We ran DFT (PBEsol) on lead substituting for gold (site 4 of 4) in barium gold arsenide Ba₂Au₅As₃ (C222, no. 21) (1 in 15) and found that its lattice parameter along the a axis is 6.966 Å, its unit cell dimension b is 6.949 Å, its c-axis lattice parameter is 9.772 Å, its mean distance between the dopant and its 5 nearest neighbours is 2.908 Å and its per-atom volume change ΔV/V0 is 1.717 %. We ran HSE06 hybrid DFT on the (110) face of IrRhNi₂Al₄ intermetallic (P4/mmm, no. 123) (8.3 Å film) (remark: doubtful: it includes the strain energy of another functional's geometry) and found that its surface energy σ is 1.84 J/m^2. We ran r2SCAN meta-GGA on Pb₂OF₂(100) (P4₂/nmc, no. 137) (8.2 Å film) and found that its valence band maximum below the vacuum level is 6.60 eV. We ran r2SCAN meta-GGA on the (110) face of Zr₂MnRh intermetallic (P4/mmm, no. 123) (4.5 Å film) (remark: doubtful: a missing or small moment may come from starting with too little spin, or none) and found that its electronic density of states near the Fermi level (within about 0.2 eV) is 0.858 states/eV per atom.